{"formula": "gas-phase dissociative ionization e⁻ + Al(NEtMe2) → Al + NEtMe2⁺ + 2 e⁻", "xc": "r2SCAN-D4//ωB97X-D3(BJ)", "remark": "not checked against measurements", "thermochemical threshold energy at 0 K [eV]": 8.05}